First-principles data

Formula, Space group, Theory, Excess of the least direct gap over the band gap by DD-r2SCANH [eV]
Mg₄HgS₅, #36, DD-r²SCANH with spin-orbit coupling, 0.00